DFT results

Compound; System; Method; Remark; Result
bare Mo(110); O atom (bonded to C, and to Mo of the surface) of intact adsorbed tricarbonyl(1,3-cyclohexadiene)ruthenium, coverage 0.89 per nm²; r2SCAN on r2SCAN+rVV10 geometries; -; "Bader atomic charge q(O) in the electronic ground state -1.17 e; O Bader charge (core-hole state, incl. hole charge) -0.78 e; screening electrons gained by the adsorbate with the core hole (Bader count, which overstates charge transfer) 0.85"
α-cristobalite SiO2(101) with 4.9 single silanols per nm²; "surface O atom (bonded to Si, and to Si of the adsorbate; 0.3 Å below the adsorbate-free surface's top heavy atom) beside the adsorbed product of the step O-SiMe3* + O3 → O-SiMe2(OOOMe)* (earlier: SiMe3(NMe2) binds at O-H and loses NMe2 as HNMe2), coverage 0.61 per nm²"; r2SCAN on r2SCAN+rVV10 geometries; the product may have lower forms; "Bader atomic charge q(O) in the electronic ground state -1.63 e; O Bader charge (core-hole state, incl. hole charge) -0.92 e"
non-crystalline Al2O3 carrying 7.2 OH per nm² of surface; "surface O atom (bonded to 3 Al; accepting an H bond from O; 2.9 Å below the adsorbate-free surface's top heavy atom) beside intact adsorbed Si2Cl6, adsorption density 0.90 nm⁻²"; r2SCAN on r2SCAN+rVV10 geometries; "one small patch, and a learned potential made the glass; the surface is metastable, as it has a lower form; a bond of the surface opens"; "Bader atomic charge q(O) in the electronic ground state -1.64 e; O Bader charge (core-hole state, incl. hole charge) -0.94 e"
non-crystalline HfO2 carrying 6.7 OH per nm² of surface; "surface O atom (bonded to 3 Hf; 3.9 Å below the adsorbate-free surface's top heavy atom) beside reacted Si(nPr)Cl3 (split into C3H7Cl2Si (on O) and Cl (on Hf)), adsorption density 0.84 nm⁻²"; r2SCAN on r2SCAN+rVV10 geometries; "one small patch, and a learned potential made the glass; other products may be lower"; "Bader atomic charge q(O) in the electronic ground state -1.27 e; O Bader charge (core-hole state, incl. hole charge) -0.78 e"